First-principles data

compound & space group & system & theory & isotropic hyperfine coupling constant for ⁹Be [MHz] & axial component b of the beryllium-9 hyperfine tensor (A∥ = A$_{iso}$ + 2b) [MHz] & C$_Q$(⁹Be) [MHz] & Voronoi spin population of the atom [electrons] \\
\hline
4H-SiC & P63mc & Be on Si's site, 4H polytype, charge -1, spin 1/2, on the hexagonal site of Si, about Cs symmetry, nucleus: Be with 3 C at 1.82 to 1.83 Å, part of the defect, 2.29 Å from the atom with the most spin & PBEsol on HSE06 geometries & -0.90 & -1.05 & 1.51 & 0.049 \\